Computed values

amorphous InGaZnO4, In atom (bonded to 6 O; 3.74 Å from the defect) at an O vacancy (charge +2; the missing O was bonded to 1 In, 1 Ga and 2 Zn; nearest metals Zn at 2.2 Å, Zn at 2.4 Å, In at 2.4 Å, Ga at 3.0 Å and In at 3.6 Å); LAK on r²SCAN geometries (remark: such values missed their lab check, which had only other elements; a learned potential made the glass; includes a lasting rearrangement of the glass; the sign means little, as η is near 1); quadrupole coupling C_Q of ¹¹⁵In 155 MHz
a-InGaZnO (In:Ga:Zn = 3:1:1), In atom (bonded to 5 O; 2.78 Å from the defect) at interstitial H (charge +1; as a hydroxyl; nearest metals In at 2.5 Å, Ga at 2.6 Å, In at 2.7 Å, In at 2.7 Å and In at 2.8 Å); DFT (r2SCAN) (remark: such values missed their lab check, which had only other elements; a learned potential made the glass); quadrupole coupling C_Q of ¹¹⁵In -331 MHz; field-gradient asymmetry η 0.42
non-crystalline In-Zn oxide of metal composition In:Zn = 1:1, In atom (with a share of the trapped electrons; neighbours O at 2.08, 2.14 and 2.23 Å; nearest metal In at 2.83 Å; 1.76 Å from the defect) at an O vacancy (charge 0; the missing O was bonded to 3 In; nearest metals In at 1.8 Å, In at 1.9 Å, In at 2.7 Å, Zn at 3.0 Å and Zn at 3.3 Å); DFT (r2SCAN) (remark: such values missed their lab check, which had only other elements; a learned potential made the glass; the sign means little, as η is near 1); quadrupole coupling C_Q of ¹¹⁵In 269 MHz; field-gradient asymmetry η 0.98
a-InGaZnO (In:Ga:Zn = 2:2:1), In atom (bonded to 6 O at 2.07 to 2.53 Å), quenched structure 5, no defects; HSE06 on r²SCAN geometries (remark: such values missed their lab check, which had only other elements; a learned potential made the glass); quadrupole coupling C_Q of ¹¹⁵In -118 MHz
non-crystalline In-Zn oxide of metal composition In:Zn = 5:1, In atom (bonded to 5 O at 2.06 to 2.22 Å), quenched structure 2, no defects; DFT (r2SCAN) (remark: such values missed their lab check, which had only other elements; a learned potential made the glass); quadrupole coupling C_Q of ¹¹⁵In 123 MHz; field-gradient asymmetry η 0.68
amorphous In-Ga-Zn oxide (In:Ga:Zn = 2:1:1), In atom (bonded to 6 O; 3.98 Å from the defect) at interstitial H (charge -1; as H on metal; nearest metals In at 1.9 Å, In at 1.9 Å, In at 2.9 Å, Zn at 3.3 Å and Ga at 3.4 Å); LAK on r²SCAN geometries (remark: such values missed their lab check, which had only other elements; a learned potential made the glass; usually not the lowest form at this charge); quadrupole coupling C_Q of ¹¹⁵In 169 MHz
a-InGaZnO (In:Ga:Zn = 4:2:3), In atom (bonded to 6 O at 2.15 to 2.27 Å), quenched structure 1, no defects; DFT (r2SCAN) (remark: such values missed their lab check, which had only other elements; a learned potential made the glass); quadrupole coupling C_Q of ¹¹⁵In -134 MHz; field-gradient asymmetry η 0.64
amorphous In2O3, In atom (bonded to 6 O; 2.65 Å from the defect) at interstitial H (charge -1; as a hydroxyl; nearest metals In at 2.6 Å, In at 2.7 Å, In at 2.7 Å, In at 3.2 Å and In at 3.2 Å); LAK on r²SCAN geometries (remark: such values missed their lab check, which had only other elements; a learned potential made the glass; it may ionize in a larger cell; metals trap two of the electrons, and in HSE06 such forms are almost never as stable as charge +1; includes a lasting rearrangement of the glass); quadrupole coupling C_Q of ¹¹⁵In -215 MHz